First-principles data

formula & system & theory & remark & stable charge across the gap of Si0.75Ge0.25 [e] \\
\hline
an O vacancy near the interface of SiO2 on Si0.75Ge0.25(001) strained to Si & 1.8 Å into the amorphous SiO2 from interface 1 & HSE06 hybrid DFT & one site in one model; shallow levels aren't counted & 0.00 \\
silicon dangling bond backed by one atom each of germanium, oxygen and silicon with added chlorine close to where HfO$_{2}$/SiO$_{2}$ meets Si$_{0.75}$Ge$_{0.25}$(001) strained to silicon & 0.6 Å into the Si0.75Ge0.25 from interface 1, the upper (001) face of Si0.75Ge0.25 against SiO2 & HSE06 hybrid DFT & one site in one model; shallow levels aren't counted; a lower structure may be missing & 0.00 \\